Computed values

Ga3In2La3O12 (100) surface in Ia-3d, cubic
functional: DFT (r2SCAN)
remark: may be polar
surface energy: 1.81 J/m²

Co2Cu2Sb4Ti3 (100) surface in P-4m2, tetragonal, spin-unpolarized
functional: DFT (r2SCAN)
remark: may be polar
surface energy: 1.47 J/m²

KInW2O8 in P-3m1, (10-12) surface
functional: DFT (r2SCAN)
surface energy: 0.35 J/m²

Fe2CoAs2P4 in P-1, (001) surface, no spin
functional: DFT (r2SCAN)
surface energy: 1.34 J/m²

PdS6V2 (20-1) surface in C2/m, monoclinic
functional: r²SCAN+rVV10
surface energy: 0.22 J/m²

FeIn in P4/mmm, (101) surface
functional: DFT (r2SCAN)
surface energy: 0.70 J/m²

scheelite strontium tungstate (001) surface
functional: DFT (r2SCAN)
surface energy: 0.54 J/m²

LaNi2O6Sr (211) surface in Fm-3m, cubic
functional: DFT (r2SCAN)
surface energy: 1.38 J/m²